DFT results

Compound, Space group, Method, mh* (harmonic average over directions) [mₑ]
ZrTiO4, I41/a, DFT-PBE, 1.701